Computed values

- strontium substituted on the hafnium site at the 180° domain wall on (010) in ferroelectric Pca2_1 Hf₀.₅Zr₀.₅O₂, with the tetragonal pattern kept and the polar layers in register, cations ordered in planes that alternate along c, charge -2, defect at (0, 0, 0) of the non-polar parent's cell, one defect per 53 Å² of wall, wall moving with oxygen staying in its cation tetrahedron: PBEsol on r2SCAN+rVV10 geometries (remark: not checked against measurements; the wall slides freely from some places; uncorrected for its images' field, which can attract the wall) highest overall climb for the wall to pass the defect (easier direction) 0.359 eV, highest overall climb for the wall to pass the defect (harder direction) 0.398 eV
- extra Au atom on the surface of free-standing puckered monolayer GeSe: dielectric-dependent range-separated hybrid r2SCAN (remark: such values missed their lab check) transition level above valence band (+1/0) 1.04 eV, transition level below conduction band (+1/0) 1.62 eV, transition level relative to the vacuum level (+1/0) -4.48 eV, transition level above valence band (0/-1) 1.42 eV, transition level below conduction band (0/-1) 1.23 eV, transition level relative to the vacuum level (0/-1) -4.09 eV
- monoclinic HfZrO₄ (HZO) (Pc, No. 7), Hᵢ-Mg_{Hf} associate, polar orthorhombic phase, Hf and Zr in alternate (001) planes, charge -1, C1 symmetry: r²SCAN bond length H-O (at the defect) 0.970 Å, distance H···O (to the nearest acceptor that the defect's H faces) 2.075 Å, net spin moment 0 μB
- am-InGaZnO₄, O atom (bonded to 1 In, 1 Ga and 2 Zn; to 1 In, 1 Ga and 1 Zn without the defect; 2.52 Å from the defect) at an O vacancy holding one H (charge +1; as H on metal; the missing O was bonded to 3 In and 1 Zn; nearest metals Zn at 2.1 Å, In at 2.1 Å, In at 2.6 Å, In at 2.8 Å and Ga at 3.0 Å): LAK on r2SCAN geometries (remark: such values missed their lab check; a learned potential made the glass; the structure isn't a minimum in HSE06) quadrupole coupling C_Q of ¹⁷O 2.65 MHz
- the gas-phase dissociative ionization e⁻ + IrCp(C2Me2) → Ir(C2Me2)⁺ + Cp + 2 e⁻, C2Me2: 2-butyne: r2SCAN-D4//ωB97X-D3(BJ) (remark: not checked against measurements; a ground state's spin is unsure) thermochemical threshold energy at 0 K 11.58 eV
- Mn substituting for Cu at the (211) twin boundary in θ-CuAl2, 1.36 solute atoms per nm²: r²SCAN (remark: may include another fault beside the boundary) shortest Mn-Cu distance 2.39 Å, shortest Mn-Al distance 2.47 Å, expansion normal to the boundary, relative to the clean one 0.00 Å
- MoO₂Cl₂ adsorbed on Mo(110) already carrying 5.3 Cl adatoms per square nanometre, 1.12 nm² cell: r2SCAN+rVV10//rev-vdW-DF2 (remark: the same calculation in rev-vdW-DF2 missed its lab check on clean surfaces; the layer rearranges into a higher form than its reference, and a lower one may exist; an adsorbed state may be short-lived; it may split as it lands) adsorption energy (negative if bound) -4.14 eV, change in adsorption energy from the clean surface (positive if weaker) 1.43 eV
- amorphous TiO2 with 4.1 OH per nm², reaction O-H* + Ru(EtCp)2 → O-Ru(EtCp)* + EtCpH (Ru(EtCp)2 = bis(ethylcyclopentadienyl)ruthenium) at a full inhibitor layer of pyridine (bound by pyridine + H* → C5H6N*; 1.4 per nm²), less one molecule per cell,, 1.46 nm² cell: optB88-vdW//r2SCAN+rVV10 (remark: not checked against measurements; one patch of a glass that a learned potential made) transition-state energy (relative to the separated reactants) 0.56 eV, activation barrier (from the adsorbed state) 1.69 eV, shift of the transition-state energy by the inhibitor (inhibited less uninhibited surface, each at its best site) 0.53 eV, reaction energy (from the separated reactants to the adsorbed products) -0.22 eV, reaction energy (from the separated reactants to the separated products) 0.88 eV